Calculated properties

| Compound | Case | Theory | Remark | Average ESP shift at PtSe₂ sites relative to polar-layer sites [V] |
|---|---|---|---|---|
| single PtSe₂ sheet placed on a single polar sheet of CuBiP₂Se₆ | supercell √3×√3 over 1×1, rotated 30°, polar layer adapted to fit, change from the polar dipole pointing away from PtSe₂ to pointing toward PtSe₂ | HSE06 on r2SCAN+rVV10 geometries | not checked against measurements | 0.230 |